First-principles data

crystal  system  method  remark  result
SiO2/Si(001) interface  Si atom (bonded to 1 C at 1.86 Å and 3 Si at 2.33 to 2.40 Å; bonded to the added C; 0.7 Å into the Si from the interface) at a Si dangling bond (backed by three Si, a model of the Pb1 centre) with added CH3 (charge 0; 0.5 Å into the amorphous SiO2 from the interface) in a stack  PBEsol ΔSCF on HSE06 geometries  atoms' shifts narrowly missed their lab check; one small model of the interface; the frozen core made Si's shifts 12% too large in test molecules  Si 2p binding energy shift with respect to the average in the interior of defect-free silicon 0.04 eV; Si 2p binding energy shift due to initial-state effects, relative to the line averaged over the silicon interior before the defect is introduced -0.30 eV; screening contribution to the Si 2p binding-energy shift with respect to the average inside the silicon without the defect 0.34 eV
Si vacancy near the SiO2/Si0.75Ge0.25(001) interface (Si0.75Ge0.25 strained to Si)  depth in Si0.75Ge0.25 = 7.8 Å relative to interface 1, first-shell neighbours 1×Ge, 3×Si  HSE  one site in one model; one charge is only metastable; this method missed its lab check  (+2/+1) charge transition level above the VBM of Si0.75Ge0.25 -0.39 eV; (+2/+1) charge transition level below the CBM of Si0.75Ge0.25 1.31 eV; trap energy ET − EV for the +2/+1 transition, with respect to the a-SiO2 valence band 3.32 eV; trap level (+2/+1) below EC of a-SiO2 4.15 eV; (+1/0) charge transition level above the VBM of Si0.75Ge0.25 -0.16 eV; (+1/0) charge transition level below the CBM of Si0.75Ge0.25 1.07 eV
amorphous ZrO2 on amorphous Al2O3  O vacancy (charge +2; 1.8 Å into the amorphous ZrO2 from the interface; nearest its centre are O at 2.0 Å, O at 2.2 Å and O at 2.3 Å) in a stack  PBEsol on HSE06 geometries  atoms' shifts narrowly missed their lab check; one small model of the interface; includes a wider rearrangement of the stack  defect-induced initial-state Zr 3d core-level shift for one atom 2.5 Å from the defect center 0.41 eV; defect-induced initial-state O 1s core-level shift for one atom 2.6 Å from the defect center 0.58 eV; defect-induced initial-state Zr 3d core-level shift for one atom 3.0 Å from the defect center 0.20 eV; defect-induced initial-state O 1s core-level shift for one atom 3.0 Å from the defect center 0.69 eV; defect-induced initial-state O 1s binding-energy shift for one atom 3.1 Å from the defect center (lower-valued of 2 site types at that distance) 0.22 eV; initial-state O 1s BE shift due to the defect for the atom with the higher of 2 distinct values 3.1 Å from its center 0.28 eV
wet-etch acid hydrolysis of the Si-C bond of SiF3-CH2F by H3O⁺ in water (cluster model of a low-κ film as made or after plasma)  associative attack at 1 molar etchant, with 3 more water molecules included explicitly  ωB97M-V/SMD//B3LYP-D4  this method missed its lab check; in ωB97M-V/SMD it lies below a neighboring minimum, so is no barrier from that side; probably too high, as the hydronium must stay beside the bond  Gibbs energy of activation for TS1 measured from the separated reactants (Si-O formation and H transfer, 25 °C) 38.9 kJ mol⁻¹